According to r²SCAN+rVV10, CuGa5S8 in No. 111 has a magnetization M of 0.00 μB/atom. According to r²SCAN, Si5As6O25 in No. 1 has a magnetization M of 0.00 μB/atom. According to PBE0, NaBa31O31Br in No. 107 has a magnetization M of 0.00 μB/atom. At the r²SCAN+D4 level, AlAsSe3 in C2/m shows a magnetization M of 0.00 μB/atom. According to r²SCAN+rVV10, Cu2S in No. 4 has a magnetization M of 0.00 μB/atom. At the r²SCANh level, Ga32BiAs8P23 in No. 111 shows a magnetization M of 0.00 μB/atom. According to r²SCAN+rVV10, RbGeCl3 in No. 33 has a magnetization M of 0.00 μB/atom. According to r²SCAN, Pd6Pt3AsTe17 in No. 156 has a magnetization M of 0.00 μB/atom. At the r²SCAN level, U2Nb3Al2Si2 in No. 62 (remark: the magnetic order is undecided) shows a magnetization M of 0.00 μB/atom. At the r²SCAN level, Ca15Ge7Si2O32 in No. 1 shows a magnetization M of 0.00 μB/atom. At the r²SCAN+rVV10 level, MoIn31Sn16Te16 in No. 3 shows a magnetization M of 0.00 μB/atom. According to r²SCAN, Cs2Li3Lu9O16 in P-3m1 has a magnetization M of 0.00 μB/atom. At the r²SCAN level, KHg4In2 in No. 139 shows a magnetization M of 0.00 μB/atom. According to r²SCAN, HfNiGe in No. 62 has a magnetization M of 0.00 μB/atom. At the r²SCAN level, SbO(AsO4) in No. 19 shows a magnetization M of 0.00 μB/atom. According to r²SCAN, Ba4SiSb4 in P42/nmc has a magnetization M of 0.00 μB/atom.